Computed values

MgSnCS (R3m)
functional: MACE-MPA-0 (machine-learned potential)
atomic volume: 20.8 Å^3/atom

NiZnInSb (P3m1)
functional: LDA
electronic DOS in a window of about ±0.2 eV centered on the Fermi energy: 0.398 states/eV per atom
Fermi velocity averaged over the Fermi surface: 7.691 10⁵ m/s